First-principles data

| Formula | Symmetry | Theory | Result |
|---|---|---|---|
| monoclinic BaCe₂Si₂S₈ | Cc, No. 9 | r²SCAN+rVV10 | VB1–VB2 splitting in the spin channel of the VBM 0.00 eV; E_VBM − E_VBM(opposite spin) 1.20 eV |
| ZrNb(PO4)3 | R3c | DFT-r2SCAN | formation enthalpy -2.80 eV/atom |
| cubic LuRhF₆ | Fm-3m, No. 225 | DFT-r2SCAN | formation enthalpy -3.03 eV/atom |
| tetragonal Sr₅Ag₄Zn | P4/mmm, No. 123 | DFT-r2SCAN | energy width ΔE of the hyperbolic window 0.00 eV; mean imaginary dielectric constant ε₂ due to interband transitions at wavelengths of 800 to 2500 nm 9.0 |
| monoclinic TlCdAsTe₃ | P2₁/m, No. 11 | r²SCAN+rVV10 | hull distance 28 meV atom⁻¹; cohesive energy 2.61 eV/atom; mass density 6.86 g/cm³; ΔE_f with SOC -0.214 eV/atom |
| MnPdGa2 | P4/mmm | DFT-r2SCAN | stiffness matrix element C11 179 GPa; stiffness matrix element C12 61.7 GPa; stiffness matrix element C13 106 GPa; stiffness matrix element C33 155 GPa; stiffness matrix element C44 62.8 GPa; stiffness matrix element C66 53.5 GPa |
| K3LaBi2Te6 | C2/m | r²SCAN+rVV10 | shortest Bi–Te bond length 3.16 Å; shortest La–Te bond length 3.24 Å; shortest K–Te bond length 3.47 Å |
| monoclinic Pd₃Bi₂Se | C2/c, No. 15 | DFT-r2SCAN | DOS at the Fermi level (SOC included) 0.36 per eV per atom |
| monoclinic Zr₅NbC₆ | C2/m, No. 12 | DFT-r2SCAN | volume-normalised absorption cross-section of a small spherical particle in water over 400–700 nm 12 μm²/μm³; volume-normalised absorption cross-section of a small spherical particle in water over 700–1350 nm 7.3 μm²/μm³ |
| NbPt4 | Imma | DFT-r2SCAN | V_zz(Nb) 4.23 ×10²¹ V/m²; electric field gradient asymmetry η at the niobium nucleus 0.11; unsigned quadrupole coupling constant (QCC) of Nb 32.7 MHz; highest Nb NQR frequency 5.45 MHz |
| hexagonal Y₃AuIn₃Ge₂ | P-62m, No. 189 | DFT-r2SCAN | shortest In–Ge bond length 2.83 Å; shortest Au–In bond length 2.84 Å; shortest Y–Au bond length 3.02 Å |
| monoclinic Pb₂TiO(SeO₃)₂ClF | P2₁, No. 4 | DFT-r2SCAN | stiffness matrix element C11 56.2 GPa; stiffness matrix element C12 31.4 GPa; stiffness matrix element C13 26.8 GPa; stiffness matrix element C22 104 GPa; stiffness matrix element C23 18.5 GPa; stiffness matrix element C33 81.8 GPa |
| orthorhombic BaTbMn₂O₆ | Cmmm, No. 65 | r²SCAN+U | D(E_F) 0.12 per eV per atom |
| cubic Ti₆IrSb | Pm-3, No. 200 | DFT-r2SCAN | log-log slope of magnetic moment versus volume 15.0; K 145 GPa |
| monoclinic Mg₂TiTaN₄ | P2/m, No. 10 | DFT-r2SCAN | shortest Ta–N bond length 2.11 Å; shortest Ti–N bond length 2.12 Å; shortest Mg–N bond length 2.19 Å |
| Sc2MgIn3 | Cmmm | DFT-r2SCAN | ω_p 3.80 eV; root-mean-square Fermi velocity 4.43 ×10⁵ m/s; electrical resistivity times electron MFP 17.5 ×10⁻¹⁶ Ω m²; minimum plasma frequency 2.72 eV; maximum plasma energy ħω_p 4.70 eV; product of bulk resistivity and mean free path (ρ_0λ) along the optimal axis 11.8 ×10⁻¹⁶ Ω m² |
| hexagonal TiV₂ | P6₃/mmc, No. 194 | r²SCAN+SOC | net spin magnetization 0.24 T |
| cubic Mn₃Co₈Si₅ | Pm-3m, No. 221 | DFT-r2SCAN | unsigned quadrupole coupling constant (QCC) of Co 16.7 MHz; highest Co NQR frequency 3.57 MHz |
| orthorhombic calcium thioaluminate (CaAl₂S₄) | Cccm, No. 66 | r²SCAN shifted to the HSE06 gap | refractive index at 589 nm for light polarized along a 2.24; refractive index n_b at 589 nm 2.17; refractive index along the c axis at 589 nm 2.17 |
| rhombohedral Sc₄Ru₂PtSn | R-3m, No. 166 | DFT-r2SCAN | lightness in the CIE L*a*b* color space 69; redness (a*) 1; CIE b* -1; metric chroma C*_ab 1 |
| rhombohedral CsAg₂CeCl₆ | R-3, No. 148 | r²SCAN+U | VB1–VB2 splitting in the spin channel of the VBM 0.81 eV; E_VBM − E_VBM(opposite spin) 0.81 eV |
| tetragonal BaAu₂Sb₂ | P4/nmm, No. 129 | r²SCAN+rVV10 | partial DOS of Ba 5d states at E_F per eV and Ba atom 0.26; partial DOS of Au 5d states at E_F per eV and Au atom 0.16; partial DOS of Sb 5s states at E_F per eV and Sb atom 0.038; partial DOS of Sb 5p states at E_F per eV and Sb atom 0.61 |
| monoclinic CsSnICl₂ | P2₁/m, No. 11 | r²SCAN+rVV10 | electron DOS mass m_de 1.9 m0; effective conduction band density of states (300 K) 6.4e+19 cm⁻³; splitting between the lowest and second-lowest conduction bands 0.06 eV; hole effective mass 0.69 m0; m_dh* 2.6 m0; N_v at room temperature 1.1e+20 cm⁻³ |
| orthorhombic YRhIr₂B₂ | Cmmm, No. 65 | DFT-r2SCAN | volume-normalised absorption cross-section of a small spherical particle in water over 400–700 nm 16 μm²/μm³; volume-normalised absorption cross-section of a small spherical particle in water over 700–1350 nm 4.2 μm²/μm³ |
| tetragonal La₉Mg₅Ni₄ | P4/mmm, No. 123 | DFT-r2SCAN | bare Drude plasma energy 2.18 eV; minimum principal-axis bare plasma energy ħω_p,min 1.82 eV; lowest-energy plasmon 10.95 eV; plasmonic figure of merit −ε′/ε″ at 633 nm 0.32; solar absorptance α_s (opaque) 38 %; visible light transmittance of a 10 nm film 28 % |
| orthorhombic MnP | Pnma | DFT-r2SCAN | stiffness matrix element C44 113 GPa; stiffness matrix element C55 138 GPa; stiffness matrix element C66 138 GPa |
| monoclinic MnAl₂I₆Cl₂ | C2/m, No. 12 | r²SCAN+U+rVV10 | electron effective mass at 18° from c* 9.9 m0; electron effective mass at 18° from the a axis 12 m0; electron m* (∥ b) 14 m0 |
| Ba2CdO2I2 | C2/m | DFT-HSE06 | computed minimum direct band gap 4.59 eV; computed band gap including spin-orbit coupling 4.33 eV; computed direct band gap with SOC 4.33 eV |
| orthorhombic Ca₃Ga₄ | Immm, No. 71 | DFT-r2SCAN | volume-normalised absorption cross-section of a small spherical particle in water over 400–700 nm 21 μm²/μm³; volume-normalised absorption cross-section of a small spherical particle in water over 700–1350 nm 7.7 μm²/μm³ |
| tetragonal ordered BaMgSn₀.₅Si₀.₅ | P4mm, No. 99 | DFT-r2SCAN | worst-axis resistivity scaling figure of merit ρ_0 × λ 309 ×10⁻¹⁶ Ω m² |
| tetragonal BaCa₂Mg₃ | P4/mmm, No. 123 | DFT-r2SCAN | lightness in the CIE L*a*b* color space 83; redness (a*) -5; CIE b* 4; metric chroma C*_ab 7 |
| orthorhombic SrNiZn₂ | Cmcm, No. 63 | DFT-r2SCAN | avg. Bader vol. (Sr) 20.6 Å³; avg. Bader vol. (Ni) 18.0 Å³; avg. Bader vol. (Zn) 20.7 Å³ |